Crystal, Case, Theory, Remark, Zn 2p core-level binding energy shift relative to the Zn average in the defect-free film [eV]
a-InGaZnO₄ cooled at a rate of 3 × 10¹² K/s, "Zn atom (with a share of the trapped electrons; neighbours O at 2.01, 2.02 and 2.04 Å; nearest metal In at 2.65 Å; 1.52 Å from the defect) at an O vacancy (charge 0; the missing O was bonded to 2 In, 1 Ga and 1 Zn; nearest metals Zn at 1.5 Å, In at 1.9 Å, Ga at 2.1 Å, In at 3.0 Å and Ga at 3.6 Å)", HSE06 ΔSCF on r²SCAN geometries, not checked against measurements; a learned potential made the glass; includes a lasting rearrangement of the glass, -0.06